Computed values

formula; system; method; remark; result
SiO₂ (amorphous, ordinary density, from bond switching); one NH3 molecule, in a ring of 8 Si and 8 O atoms at the bottleneck of a single cell, with a closest contact of 2.04 Å (N–Si), centered 1.9 Å from the nearest atom in the unperturbed amorphous structure; rev-vdW-DF2 on r²SCAN+rVV10 geometries; "not checked against measurements; the glass is a bond-switching model"; "barrier to permeation (highest point of the easiest path through the glass, relative to the free gas) 0.43 eV; barrier to diffusion (highest point of the easiest path through the glass, relative to the lowest site) 1.24 eV"
fluorinated silica glass (SiOF) at 7 at.% F (simulated as Si₃₆F₈O₆₈); one HF molecule, at the bottleneck of one simulation cell, within a ring of 13 Si and 13 O, centered 2.34 Å from the nearest atom of the unperturbed glass, shortest contact H···O 1.80 Å; rev-vdW-DF2 on r²SCAN+rVV10 geometries; "not checked against measurements; the glass is a bond-switching model"; "barrier to permeation (highest point of the easiest path through the glass, relative to the free gas) -0.10 eV; barrier to diffusion (highest point of the easiest path through the glass, relative to the lowest site) 0.22 eV"
H-free amorphous silicon oxycarbide with 9 at.% C (Si₄₂C₁₀O₆₄ model); one CH4 molecule, at the bottleneck of one simulation cell, within a ring of 9 Si and 9 O, centered 2.44 Å from the nearest atom of the unperturbed glass, shortest contact H···O 2.21 Å; PBE0-D3(BJ) on r²SCAN+rVV10 geometries; "not checked against measurements; the glass is a bond-switching model"; "barrier to permeation (highest point of the easiest path through the glass, relative to the free gas) 0.57 eV; barrier to diffusion (highest point of the easiest path through the glass, relative to the lowest site) 0.93 eV"
porous organosilicate glass (SiCOH) with two methyl groups to three Si (modelled as Si27C18O45H54); one Kr atom, at one cell's bottleneck, centred 2.69 Å from the nearest atom of the undisturbed glass, closest contact Kr to H 2.78 Å; rev-vdW-DF2 on r²SCAN+rVV10 geometries; "not checked against measurements; the glass is a bond-switching model"; "barrier to permeation (highest point of the easiest path through the glass, relative to the free gas) -0.10 eV; barrier to diffusion (highest point of the easiest path through the glass, relative to the lowest site) 0.15 eV"
organosilicate glass (SiCOH) with one methyl group to three Si (modelled as Si30C10O55H30); one CO2 molecule; r²SCAN on r²SCAN+rVV10 geometries; "not checked against measurements; the glass is a bond-switching model; in some cells one of the path's saddles is unconfirmed, so the barrier may be too low"; "barrier to permeation (highest point of the easiest path through the glass, relative to the free gas, median over 5 cells) 0.54 eV; barrier to diffusion (highest point of the easiest path through the glass, relative to the lowest site, median over 5 cells) 0.70 eV"
amorphous organosilica (SiCOH) with a quarter of its siloxane linkages replaced by Si-CH₂-Si (represented by Si₃₂C₁₆O₄₈H₃₂); one triplet O2 molecule, permeation bottleneck of one glass cell, within a ring comprising 7 silicon and 7 oxygen atoms, nearest atom of the undisturbed matrix 2.43 Å from the centre, shortest contact 2.67 Å, O to O; r²SCAN+rVV10; "not checked against measurements; the glass is a bond-switching model; the search can miss sites where the gas takes an electron or reacts"; "barrier to permeation (highest point of the easiest path through the glass, relative to the free gas) 0.19 eV; barrier to diffusion (highest point of the easiest path through the glass, relative to the lowest site) 0.45 eV; zero-point correction to the barrier to permeation 0.05 eV"
BPSG (Si₂₈B₆P₄O₇₅ model, Si:B:P = 14:3:2); one H2O molecule; rev-vdW-DF2 on r²SCAN+rVV10 geometries; "not checked against measurements; the glass is a bond-switching model; in some cells a lower path may be missing"; "barrier to permeation (highest point of the easiest path through the glass, relative to the free gas, median over 5 cells) 0.11 eV; barrier to diffusion (highest point of the easiest path through the glass, relative to the lowest site, median over 5 cells) 0.87 eV"